r2SCAN run on ReCr2O6 (No. 136) finished: E_f = -2.1 eV atom⁻¹
r2SCAN run on Cr3Ti2HfGe3 (No. 38) finished: E_f = -0.4 eV atom⁻¹
r2SCAN run on SrTaO7S (No. 166) finished: E_f = -2.2 eV atom⁻¹
r2SCAN run on HgBaGe2O6 (No. 15) finished: E_f = -1.8 eV atom⁻¹
r2SCAN run on SnFe2CdAg4O8 (No. 13) finished: E_f = -1.1 eV atom⁻¹
r2SCAN run on RuScN (No. 143) finished: E_f = -1.3 eV atom⁻¹
r2SCAN run on CuPdMg (No. 40) finished: E_f = -0.5 eV atom⁻¹
r2SCAN+rVV10 run on MoNb2O7 (No. 14) finished: E_f = -2.7 eV atom⁻¹
r2SCAN run on NiNa2SiO4 (No. 10) finished: E_f = -2.1 eV atom⁻¹
r2SCAN run on NiBi2SrSe5 (No. 62) finished: E_f = -0.8 eV atom⁻¹
r2SCAN run on RuY2O6 (No. 15) finished: E_f = -2.5 eV atom⁻¹
r2SCAN+U run on IrTiF5 (No. 129) finished: E_f = -2.6 eV atom⁻¹
r2SCAN+rVV10 run on HgGeSb2 (No. 65) finished: E_f = 0.2 eV atom⁻¹
r2SCAN+U+rVV10 run on V2SnO5 (No. 9) finished: E_f = -2.3 eV atom⁻¹
r2SCAN+rVV10 run on Al2Zn2PN5 (No. 7) finished: E_f = -1.1 eV atom⁻¹
r2SCAN run on CrMoTi2 (No. 11) finished: E_f = 0.0 eV atom⁻¹
r2SCAN+rVV10 run on InGa3S6 (Pc) finished: E_f = -0.8 eV atom⁻¹
r2SCAN+rVV10 run on InPdMgSb3 (No. 156) finished: E_f = -0.3 eV atom⁻¹
r2SCAN run on Pt2NiScLa2C4 (No. 6) finished: E_f = -0.6 eV atom⁻¹
r2SCAN run on AgMoAsS (No. 186) finished: E_f = -0.4 eV atom⁻¹
r2SCAN+U run on NiCuO2 (No. 12) finished: E_f = -0.9 eV atom⁻¹
r2SCAN run on IrGd2O5 (No. 4) finished: E_f = -2.6 eV atom⁻¹
r2SCAN run on Mo3Cr2N6 (No. 8) finished: E_f = -0.7 eV atom⁻¹
r2SCAN run on Sn5Co4 (No. 12) finished: E_f = 0.1 eV atom⁻¹
r2SCAN run on W2N3 (P63/mmc) finished: E_f = -0.2 eV atom⁻¹
r2SCAN run on Ir2PdGe (P21/m) finished: E_f = -0.2 eV atom⁻¹
r2SCAN+rVV10 run on ZrRhSbSe5 (No. 62) finished: E_f = -0.8 eV atom⁻¹
r2SCAN run on PtPdMn (No. 25) finished: E_f = -0.5 eV atom⁻¹
r2SCAN run on MgTa2Mn (C2/m) finished: E_f = 0.3 eV atom⁻¹
r2SCAN+rVV10 run on Hg3BeS4 (P31) finished: E_f = -0.4 eV atom⁻¹
r2SCAN+rVV10 run on NiAgPS4 (No. 12) finished: E_f = -0.3 eV atom⁻¹
r2SCAN+rVV10 run on ZrFe2S7 (No. 8) finished: E_f = -0.7 eV atom⁻¹